First-principles data

Calculations on In₃LaY₂Ga₃ (space group Amm2) with WC (remark: doubtful: it includes the strain energy of another functional's geometry) yield an excess enthalpy over a mechanical mixture of P6̄2m InYGa and P6̄2m InLaGa of 4.434 meV atom⁻¹.